Simulation summary

PET-OMAD-S (machine-learned potential) run on YAlHfN2 in C2/m (remark: doubtful: it includes the strain energy of another functional's geometry) finished: alloy formation enthalpy from the R3̄m parent compounds Al₂HfN₂ and Y₂HfN₂ = -60.16 meV per atom